DFT results

Within r2SCAN molecular dynamics, the recoil ejection of HfF from the surface of hydroxylated monoclinic HfO2(001), with 7.6 bridging OH per nm², then modified (added HF: 0.9 per nm²) (surface-normal impulse toward the vacuum on all of HfF, linked to the slab by 6 Hf–O bonds, its Hf located 1.90 Å below the uppermost atom, 1.06 nm² cell at 0 K) (remark: not checked against measurements) is found to have an estimated outward kinetic energy of the ejected HfFO(OH)2 after a recoil of 29.26 eV of 11.95 eV.
Fe on Ga's site next to Li on Ga's site in wurtzite GaN (space group P63mc) (in its lowest form at each charge) was studied in HSE06 hybrid DFT (remark: the spin is unsure; not checked against measurements), where its (0/-1) charge transition level above the VBM at -1.5% hydrostatic volume change equals 0.662 eV, its (0/-1) charge transition level above the VBM at +1.5% hydrostatic volume change equals 0.682 eV, its (0/-1) charge transition level above the VBM at -2% biaxial strain in the (001) plane equals 0.595 eV, its (0/-1) charge transition level above the VBM at +2% biaxial strain in the (001) plane equals 0.630 eV, its ε(0/-1) − E_VBM for the lowest-energy orientation under [100] uniaxial stress at -1% strain equals 0.621 eV and its ε(0/-1) − E_VBM for the lowest-energy orientation under [100] uniaxial stress at +1% strain equals 0.653 eV.
H in place of one Ir atom 3.5 Å below the Si-terminated IrSi(011) surface (axes b < a < c, H sits at the side of the vacancy, whose formation is included) was studied in rev-vdW-DF2 (remark: this method missed its lab check on pure metals), where its substitution energy E_sub, H on Ir site, μ_H = ½ μ(H2, gas), μ_Ir = μ(bulk Ir) equals 1.52 eV.
Tc on Ga's site in beta-Ga2O3 (space group C2/m) (charge +1, spin 3/2, on the Ga site with 6 O at a mean 2.00 Å, about Cs symmetry, nucleus: Ga with 4 O at 1.82 to 1.89 Å, 3.45 Å from the atom with the most spin, mean of 2 alike) was studied in DD-PBE0 on HSE06 geometries, where its ⁶⁹Ga nuclear quadrupole coupling eQV_zz/h equals 21.0 MHz and its spin density integrated over the atom's Voronoi cell equals 0.003 electrons.
A Ga atom (bonded to 5 O; 3.86 Å from the defect) at an O vacancy (charge 0; the missing O was bonded to 1 In and 2 Ga; nearest metals Ga at 1.4 Å, In at 2.0 Å, Ga at 2.7 Å, Ga at 2.9 Å and Ga at 3.3 Å) in amorphous In-Ga-O with In:Ga = 1:5 was studied in r2SCAN meta-GGA (remark: such values missed their lab check; a learned potential made the glass), where its ⁷¹Ga quadrupole coupling C_Q (eQV_zz/h) equals -7.0 MHz and its asymmetry parameter of the nuclear quadrupole interaction equals 0.74.
Within RPBE ΔSCF on r2SCAN+rVV10 geometries, a surface N atom (bonded to 5 Ti, and to Ta of the adsorbate; 0.1 Å above the adsorbate-free surface's top heavy atom) beside the adsorbed product of the step Ta(NtBu)(NEt2)3 → Ta(NtBu)(NEt2)2* + NEt2* on clean TiN(100) (surface concentration Γ = 0.86 nm⁻²) (remark: its lab check passed, but had no case like this; the product may have lower forms) is found to have a N 1s core-level binding energy (CLBE, Fermi-level reference, aligned to one measured peak) of 397.74 eV and a XPS chemical shift of N 1s from the substrate component of 0.52 eV.
Within r2SCAN meta-GGA, a substitutional indium impurity (In_{Zr}) in Zr (zirconium) (space group P6_3/mmc) is found to have a magnetic moment on the In atom of 0 Bohr magnetons, a V_rel of -3.5 Å3 and a minimum In-Zr distance of 3.17 Å.
A Ga atom (neighbours O at 1.91, 1.92, 1.94 and 2.02 Å; H at 1.60 Å; nearest metal Ga at 2.93 Å; 1.6 Å from the defect) at an O vacancy holding one H (charge -1; as H on metal; the missing O was bonded to 1 In and 2 Ga; nearest metals Ga at 1.7 Å, Ga at 2.1 Å, Ga at 2.5 Å, In at 3.2 Å and In at 3.4 Å) in amorphous indium gallium zinc oxide with an atomic ratio of In:Ga:Zn = 1:2:1 was studied in r2SCAN ΔSCF (remark: not checked against measurements; a learned potential made the glass; metals trap two of the electrons, and in HSE06 such forms are almost never as stable as charge +1; includes a lasting rearrangement of the glass; without the cell's charged background, about 0.2 eV higher per unit of positive charge), where its gallium 2p core-level binding energy minus its mean value in the film without defects equals -0.40 eV.
Aluminum at the boron position (Al_{B}) in h-boron nitride (space group P6_3/mmc) (net spin moment: 1 μB for charge -1, 0 μB for charge -2) was studied in DD-r2SCAN (remark: one charge is never the lowest (negative U)), where its ε(2-/-) − E_v equals 5.90 eV and its E_c − ε(2-/-) equals 0.84 eV.
Within optB86b-vdW on r2SCAN geometries, iron at an interstitial site (Fe_{i}) in RuSi (ruthenium monosilicide) (space group Pm-3m) (remark: not checked against measurements) is found to have a heat of solution of Fe from bulk iron of 5.39 eV.
Within optB86b-vdW on r2SCAN geometries, dissolved La in NbAl3 (space group I4/mmm) (rich limits set by the pure elements or spontaneous vacancies, ignoring other compounds) (remark: the same calculation in r2SCAN missed its lab check) is found to have an activation energy for Al-vacancy-mediated diffusion at equilibrium under Nb-rich conditions, referenced to the most stable site of 2.94 eV and an equilibrium activation energy for diffusion by the Al vacancy mechanism, relative to its most stable site (Al-rich limit) of 5.46 eV.
A Cl atom (bonded to Nb; Cl-Nb 2.32 Å; one of 4 alike) of intact adsorbed NbCl5 on α-cristobalite SiO2 (101) with a trimethylsiloxy grafting density of 2.4 nm⁻² and a surface OH density of 2.4 nm⁻² (surface concentration Γ = 0.61 nm⁻²) was studied in r2SCAN+rVV10 (remark: one of several forms of this termination), where its vertical offset Δz from the highest non-H atom of the pre-adsorption surface equals -1.5 Å.